First-principles data

crystal & symmetry & case & functional & heat of formation [eV atom⁻¹] \\
\hline
triclinic Yb4Zr3TiO12 & P-1 & - & r2SCAN & -3.55 \\
monoclinic AgCuO2 & C2/m & - & r²SCAN+U+rVV10 & -0.47 \\
cubic Zr3Al2O & P4132 & - & r2SCAN & -1.32 \\
cubic Sc15VRu8Pt8 & F-43m & nonmagnetic calculation & r2SCAN & -0.96 \\
trigonal TeSe3 & P3121 & - & r²SCAN+rVV10 & 0.02 \\
orthorhombic Y5Sn4 & Pnma & - & r2SCAN & -0.89 \\
triclinic Ca12Gd5ZrTiTa5O36 & P-1 & - & r2SCAN & -3.43 \\
trigonal CdSb2O6 & P-31m & - & r²SCAN+rVV10 & -1.60 \\